With r2SCAN, we obtain for Ba$_{2}$Pd$_{4}$Zn$_{3}$In [P$\bar{4}$m2, #115] a states at the Fermi level of 0.46 per eV per atom. With r2SCAN, we obtain for Ti2Fe2Pt2GaAl [P-4m2] an electrons per atom (filled shells, Ga 4s) of 1.2, a band centre from the Fermi level (filled shells, Ga 4s) of -7.65 eV, an electrons per atom (filled shells, Ga 4p) of 2.7, a band centre from the Fermi level (filled shells, Ga 4p) of -3.81 eV, an electrons per atom (filled shells, Al 3p) of 2.6 and a band centre from the Fermi level (filled shells, Al 3p) of -3.78 eV.